Calculated properties

Formula  Symmetry  Case  Method  Remark  Result
beta-gallium sesquioxide  -  (Zn_Ga + Zr_Ga) complex, charge +1, spin 1/2, on the Ga site with 4 O at a mean 1.84 Å and the Ga site with 6 O at a mean 2.00 Å, about C1 symmetry, nucleus: Ga with 4 O at 1.83 to 1.87 Å, 3.19 Å from the atom with the most spin  HSE06  the isotropic part lacks core polarization  ⁶⁹Ga principal hyperfine coupling constant (smallest in magnitude) -28.0 MHz; ⁶⁹Ga A-tensor eigenvalue of intermediate magnitude -29.6 MHz; largest-magnitude principal value of the ⁶⁹Ga hyperfine tensor -30.1 MHz
monoclinic hafnium(IV) oxide  -  (Ca_Hf + V_O) complex, charge +1, spin 1/2, on the O site with 3 Hf at a mean 2.08 Å, about C1 symmetry, nucleus: O with 3 Hf at 2.04 to 2.19 Å, 2.54 Å from the atom with the most spin  HSE06  this charge is never the stable one  ¹⁷O isotropic hyperfine coupling constant -18.6 MHz; axial component of the ¹⁷O hyperfine tensor, (A∥ − A_iso)/2 -15.8 MHz; ¹⁷O nuclear quadrupole coupling e²Qq/h -1.79 MHz; EFG asymmetry parameter η 0.87; spin density integrated over the atom's Voronoi cell 0.091 electrons; s contribution to the site's PAW-sphere spin magnetisation 0.003 electrons
clean Cu₂O(111) surface  -  C atom (in C8H21N2Si; bonded to 3 H and C, and to Cu of the surface) of reacted SiH2(NHtBu)2 (split into C8H21N2Si (on Cu and O) and OH (with O from the slab, with no bond to the surface)), surface coverage 0.81 nm⁻²  PBEsol ΔSCF on r2SCAN+rVV10 geometries  its lab check passed, but had no case like this; another termination may be more stable; the surface is metastable, as it has a lower form; includes a rearrangement of the slab; other products may be lower  C 1s core ionization energy (relative to the vacuum level of the surface with no adsorbate, calibrated using one experimental peak) 290.00 eV
In-Ga-Zn oxide (amorphous, 2:1:3 metal atomic ratio)  -  Zn atom (bonded to 5 O; to 4 O without the defect; 3.97 Å from the defect) at an O vacancy holding two H (charge 0; as two H on metals; the missing O was bonded to 4 In; nearest metals In at 2.2 Å, In at 2.3 Å, In at 2.4 Å, In at 2.8 Å and Zn at 3.0 Å)  HSE06 on r2SCAN geometries  such values missed their lab check; a learned potential made the glass  ⁶⁷Zn NMR quadrupolar coupling parameter C_Q -33.7 MHz
α-cristobalite SiO2(101) with 4.9 single silanols per nm²  -  band of the bend of CH bonded to two C and O (mixed with the umbrella of CH3 bonded to C; 6 modes per cell) at the reacting site after the step O-H* + Hf(OiPr)4 → O-Hf(OiPr)3* + iPrOH, 1.6 nm² cell  rev-vdW-DF2  not checked against measurements; the product may have lower forms  IR intensity per cell with the field normal to the surface 6.4 km/mol
diffusion of the pair of substitutional Ta and a vacancy on Si sites in bulk fluorite NiSi2  -  -  r²SCAN  not checked against measurements  energy barrier for migration 1.66 eV
non-crystalline In₂O₃  -  one H2 molecule  transition-state theory on r2SCAN+rVV10  not checked against measurements; a learned potential made the glass; for the intact gas, which may also react with the glass; uncertain by an order of magnitude or more; a real film may be far more permeable; in some cells a lower path may be missing, or the barrier is only a lower bound for its path  log10 permeability in mol/(m s Pa) at 25 °C (dilute-gas limit, median of 5 cells) -50.0; log10 permeability in mol/(m s Pa) at 200 °C (dilute-gas limit, median of 5 cells) -36.6; log10 permeability in mol/(m s Pa) at 400 °C (dilute-gas limit, median of 5 cells) -29.8
zinc-blende ZnS  F-43m  vacancy of S next to a vacancy of S, charge +2  r²SCAN  -  S Bader charge averaged over 2 atoms located 4.5 Å from the center of the defect -0.93 e; net Bader charge of one zinc atom located 4.7 Å from the centre of the defect 0.91 e; net Bader charge of one sulfur atom located 5.0 Å from the centre of the defect -0.93 e
orthorhombic (Pca2_1) Hf₀.₅Zr₀.₅O₂(001) ferroelectric capacitor with O-terminated RuO₂(100) electrodes at zero bias  -  8 cation planes thick, ordered alloy, rutile RuO2 strained to fit the film, abrupt single-domain model, polarization counted from cubic fluorite, with 1/2 O added for each outermost cation at its top interface, polarized toward the top interface  RPBE on r2SCAN+rVV10 geometries  not checked against measurements  E⊥ in the film (normal to the film plane, negative if opposing P) 2.5 MV/cm
amorphous In-Ga-Zn oxide (In:Ga:Zn = 3:2:1)  -  O atom (neighbours Ga at 1.81 Å (which has 4 O), Zn at 2.05 Å (5 O), In at 2.38 Å (6 O)), defect-free, quenched sample 2, 1 eV broadening, energy scale calibrated to ZnO's measured peak  LAK with a full core hole on r2SCAN geometries  not checked against measurements; a learned potential made the glass  σ_peak (O K-edge absorption, 1st of 2 peaks) 1.13 Mb; O K-edge XANES peak height (absolute cross section, 2nd of 2 peaks) 0.41 Mb
silicon carbodiimide nitride (Si₂CN₄)  Aea2  Y_Si, atoms exchanged with reservoirs of the pure elements  HSE06  a hybrid suits this metal reservoir poorly; not checked against measurements  defect formation enthalpy with the Fermi energy at midgap 0.15 eV; most stable charge state with the Fermi level at midgap -1 e; ΔEf(q = +3) with the Fermi energy at the VBM 0.09 eV; ΔEf(q = 0) with the Fermi energy at the VBM 2.24 eV; ΔEf(q = -1) with the Fermi energy at the VBM 3.04 eV
H interstitial in amorphous In-Mg-O (In:Mg = 5:1)  -  sample #5, 145 atoms  HSE06 + transition-state theory with r2SCAN prefactors  a learned potential made the glass; the activation energy is too high, to judge by measurements on In-Ga-Zn oxides  diffusion activation energy of the defect (charge state +1, 100–400 °C) 0.90 eV; log D0 (base 10, D0 in cm²/s) from the Arrhenius relation D = D0 exp(-Ea/kT), q = +1, 100 to 400 °C -2.6
4H-carborundum  -  (N_C + Ti_Si) complex, 4H polytype, charge 0, spin 1/2, on the hexagonal site of C and the quasi-cubic site of Si, about Cs symmetry, nucleus: Si with 1 N at 1.83 Å and 3 C at 1.86 to 1.89 Å, 3.0 Å from the atom with the most spin  PBEsol on HSE06 geometries  the isotropic part lacks core polarization  isotropic hyperfine interaction with the ²⁹Si nucleus -28.3 MHz; axial component b of the ²⁹Si hyperfine tensor (A∥ = a + 2b) -0.18 MHz
amorphous silicon oxycarbide with 9% C and no H (modelled as Si42C10O64)  -  reaction Si-C + H2S → Si-SH + H-C of one molecule with one Si-C bond, at one 1.88 Å bond picked as typical, with the attacked Si bonded to 2 O and 2 C, and the leaving C to 4 Si at angles of 87°, 109° and 139° to the bond  rev-vdW-DF2 on r2SCAN+rVV10 geometries  the same calculation in r2SCAN+rVV10 missed its lab check on reaction energies; the glass is a bond-switching model  E(product) − E(empty glass) − E(free molecule) 1.16 eV
the gas-phase ion-pair formation e⁻ + NbCl5(thf) → NbCl4(thf)⁺ + Cl⁻ + e⁻  -  thf: tetrahydrofuran  B2GP-PLYP-D3(BJ)//ωB97X-D3(BJ)  not checked against measurements  thermochemical reaction threshold ΔE(0 K) 6.46 eV
amorphous InGaO_x (In/Ga = 2/1)  -  In atom (neighbours O at 2.08, 2.10, 2.20 and 2.25 Å; H at 1.79 Å; nearest metal In at 3.17 Å; 1.79 Å from the defect) at interstitial H (charge -1; as H on metal; nearest metals In at 1.8 Å, In at 2.3 Å, Ga at 2.5 Å, In at 3.2 Å and Ga at 3.5 Å)  r2SCAN ΔSCF  not checked against measurements; a learned potential made the glass; usually not the lowest form at this charge; without the cell's charged background, about 0.2 eV higher per unit of positive charge  In 3d XPS binding energy shift vs. the mean over In atoms in the defect-free film -0.59 eV
rutile tin(IV) oxide  -  (Al_Sn + In_Sn) complex, global-minimum configuration found for each charge state  r²SCAN  not checked against measurements  ΔV_rel (q = -1, EF = EV) -3.3 Å³; trace of the relaxation volume tensor for q = -1, EF at the CBM -11.8 Å³
lead(II) zirconate (PbZrO₃)  Pbam  Re_Pb, 4h site, 8 O neighbours, average bond length 2.73 Å, reservoirs at the elemental standard states  HSE06  a hybrid suits this metal reservoir poorly; not checked against measurements  defect formation enthalpy with the Fermi energy at midgap 2.09 eV; most stable charge state with the Fermi level at midgap 3 e; ΔEf(q = +4) with the Fermi energy at the VBM -5.68 eV; ΔEf(q = +3) with the Fermi energy at the VBM -3.80 eV; ΔEf(q = +2) with the Fermi energy at the VBM -1.67 eV; ΔEf(q = 0) with the Fermi energy at the VBM 3.15 eV
diamond(001)-2×1, otherwise covered with H  -  reaction PH2* → PH* + H* (decomposition of an adsorbed fragment; the group's H moves to a surface C atom that is bonded to its site) at the two atoms of one dimer (C-PH2 and bare C), 1.01 nm² surface cell  RPBE//r2SCAN+rVV10  r2SCAN+rVV10 missed its lab check on barriers  activation energy 0.59 eV; reverse activation energy 1.59 eV
gallium(III) antimonide-I  -  Si_Sb, q = -1, point group Td  RPBE at r2SCAN's lattice  -  average distance between the defect Si and its 4 neighbouring Ga atoms in a supercell of 64 lattice sites sampled at a single k-point 2.425 Å
clean MgO(100) surface  -  ligand transfer O* + Htfac → O-H* + tfac* (tfac = trifluoroacetylacetonate), which hands tfac to a top Mg atom (originally bonded to 5 O), 1.41 nm² surface cell  rev-vdW-DF2//r2SCAN+rVV10  not checked against measurements  ΔE_ads before reaction (negative if bound) -0.69 eV; energy of the product relative to the separated reactants -1.35 eV
single nickel adatom at a close-packed step of Ag(100)  -  -  PBEsol  the adatom is metastable, as it's lower once it enters or rearranges the surface; functionals disagree on its spin  step attachment energy at the ascending step edge, relative to the terrace (negative if bound to the step) -0.382 eV
platinum (Pt)  Fm3̄m  substitutional Be on the Pt site at the maximum of the generalized stacking fault energy (GSFE) curve for 1/6[112̄] slip on the (111) plane  r²SCAN  -  Bader charge on Be at the site closest to the fault plane 1.63 e; nearest-neighbour distance of Be at the site closest to the fault plane 2.488 Å; Bader charge of Be far from the fault 1.63 e; Be nearest-neighbour distance far from the fault plane 2.691 Å; relaxation volume far from the fault -5.1 Å³
Ni2Si  Pnma  dissolved Re, rich limits set by the pure elements or spontaneous vacancies, ignoring other compounds  RPBE on r2SCAN geometries  not checked against measurements; this route is in doubt  Q_int (equilibrium, Ni-rich, from the most stable site) 4.48 eV; Q_int (equilibrium, Si-rich, from the most stable site) 5.25 eV
wurtzite AlN  P63mc  B on Al's site next to a vacancy of N, charge 0, spin 1/2, about Cs symmetry, nucleus: Al with 4 N at 1.88 to 1.94 Å, 3.01 Å from the atom with the most spin  PBEsol on HSE06 geometries  -  ²⁷Al quadrupolar coupling constant 3.04 MHz; spin density integrated over the atom's Voronoi cell 0.011 electrons
surface reaction HCOOH* → HCO* + OH* on Ru(101̄5) precovered with 1.8 PhEt/nm²  -  1.69 nm² cell, PhEt: ethylbenzene  rev-vdW-DF2  this method missed its lab check on clean surfaces' barriers; any barrier to entering the layer is left out  ETS relative to the gas-phase reactant -0.95 eV
Mg substituting for Co at the coincidence interface of Si-terminated CoSi2(111) with Ru(0001)  -  one solute atom per 0.86 nm², matched at 7:13 surface cells, rotated by 5.2°, Ru strained by 2% and 2%  PBEsol  the same calculation in r2SCAN missed its lab check; an idealized interface, with no sites tried inside the Ru; the conductor would break within itself first  Rice-Wang change in cleavage work per impurity atom (negative when embrittling), impurity left on the CoSi₂ side of the cleaved interface -0.31 eV
amorphous In-Ga-Zn oxide (In:Ga:Zn = 1:4:1)  -  In atom (bonded to 5 O; 3.37 Å from the defect) at interstitial H (charge -1; as H on metal; nearest metals Ga at 1.6 Å, Zn at 2.7 Å, Ga at 3.1 Å, Ga at 3.2 Å and Zn at 3.3 Å)  LAK on r2SCAN geometries  such values missed their lab check, which had only other elements; a learned potential made the glass; usually not the lowest form at this charge  ¹¹⁵In nuclear quadrupole coupling constant (C_Q) 232 MHz
burnt lime (CaO)  Fm3̄m  tensile loading in the [111] direction, uniaxial stress state  r²SCAN  this method missed its lab check; in r2SCAN an instability sets in before the peak  ideal strength in tension (first peak of the true stress vs. strain curve) 55.7 GPa; normalised ideal strength σid/E 0.287
In-Ga-Zn oxide (amorphous, 3:1:1 metal atomic ratio)  -  O atom (bonded to 2 In and 1 Ga at 1.85 to 2.13 Å), quenched, defect-free, sample ID 5  HSE06 on r2SCAN geometries  such values missed their lab check; a learned potential made the glass; the sign means little, as η is near 1  C_Q(¹⁷O) 3.76 MHz
Sc single atom on free-standing 1L 1T-PtSe₂ with one V_Pt  -  transition state for permeation through the layer  r2SCAN+rVV10  -  height above the mid-plane of the sheet -1.39 Å; Bader effective charge of Sc, positive for electron loss 1.68 e; local magnetic moment on the Sc atom from Hirshfeld partitioning 0.07 Bohr magnetons; total magnetisation 1 Bohr magnetons; d_min(Sc–Se) 2.52 Å; d_min(Sc–Pt) 2.65 Å
interstitially incorporated Mo in amorphous ZrSiO₄  -  charge +3, Fermi level at the gap centre, ⟨lowest-energy site⟩ averaged over the simulation cells  r²SCAN  not checked against measurements; a learned potential made the glass  solution energy relative to bulk Mo 1.29 eV; dissolution energy with respect to a free Mo atom -4.32 eV